First-principles data

## LaZnTl (No. 194)
r2SCAN results
ρ × λ (worst axis): 47.1 ×10⁻¹⁶ Ω m²
transport spin polarization: -2 %

## K$_2$RuO$_2$F$_4$ (No. 12)
HSE06 results
calculated min. direct gap: 3.16 eV
calculated band gap including spin-orbit coupling: 3.13 eV

## CuIrF$_6$ (No. 15)
r2SCAN results
elastic tensor component C$_{11}$: 65.4 GPa
elastic tensor component C$_{12}$: 29.3 GPa
elastic tensor component C$_{13}$: 34.9 GPa
elastic tensor component C$_{22}$: 69.7 GPa
elastic tensor component C$_{23}$: 43.1 GPa
elastic tensor component C$_{33}$: 94.3 GPa

## Pt$_9$ZnAl$_2$ (No. 123)
r2SCAN results
remark: metallic, and in good metals electrons carry most of the heat
ratio of bulk modulus to shear modulus: 2.68
speed of longitudinal sound waves: 4.55 km s⁻¹
shear wave velocity: 2.27 km s⁻¹
Debye sound velocity v$_D$: 2.55 km s⁻¹
Θ$_D$: 310 K
minimum lattice thermal conductivity κ$_{min}$: 0.84 W m-1 K-1

## Pt3InSb2 (Cmcm)
r2SCAN results
ε′(633 nm): -9.6
optical dielectric constant (imaginary part, 633 nm): 16

## Ba$_4$Sb$_2$SiSe$_{11}$ (No. 36)
r2SCAN+rVV10 results
energy spacing of the two uppermost valence bands: 0.02 eV

## AgBiCuF$_6$ (No. 15)
HSE06 results
calculated VBM–CBM gap: 3.40 eV

## clathrate-I silicon
r2SCAN results
electron band mass: 0.94 m0
observed: Si (phase not stated): electron mass 0.19 m_e (smallest effective mass)

## Sc$_2$ZrNiAu$_2$Al$_3$ (No. 38)
r2SCAN results
volume per atom: 17.6 Å3/atom

## C$_3$H$_3$Br$_2$Cu$_2$N$_3$ (No. 186)
r2SCAN + SOC results
valence-band spin splitting: 0.00 meV
spin splitting of the conduction band: 0.00 meV

## Na$_2$UZr$_2$Se$_6$ (No. 12)
r2SCAN+rVV10 results
Zr quadrupolar coupling constant C$_Q$ (absolute value): 7.75 MHz
highest NQR transition frequency for Zr: 2.32 MHz

## CH$_3$NH$_3$SnCl$_3$ (No. 6)
r2SCAN+rVV10 results
density of states effective mass for electrons: 0.98 m0
effective DOS N$_c$ (T = 300 K): 2.4e+19 per cm³
energy separation to the next conduction band: 0.13 eV
effective mass of holes: 0.53 m0
hole density-of-states effective mass: 0.58 m0
N$_V$ (300 K): 1.1e+19 per cm³

## VPd2Pt3 (P21/m)
r2SCAN results
bulk modulus B$_0$: 227 GPa

## Ti4Ta4Mo3 (C2/m)
r2SCAN results
first-neighbor distance r(Ti–Mo): 2.69 Å
nearest-neighbour Ti–Ti distance: 2.69 Å
first-neighbor distance r(Ta–Mo): 2.71 Å

## Ni$_4$Pt$_4$Ga (No. 139)
r2SCAN results
shear modulus G: 90.6 GPa
tensile modulus: 240 GPa
Poisson's ratio ν: 0.32
mass density: 15.3 g/cm³
K: 227 GPa
universal elastic anisotropy (A$_U$): 0.64

## V4W3Al (Pmmm)
r2SCAN results
number of 3d electrons per vanadium atom in filled states: 3.9
occupied V 3d band centre relative to E$_F$: -1.72 eV
number of 5d electrons per tungsten atom in filled states: 5.1
occupied W 5d band centre relative to E$_F$: -2.25 eV
number of 3p electrons per aluminum atom in filled states: 2.5
occupied Al 3p band centre relative to E$_F$: -3.02 eV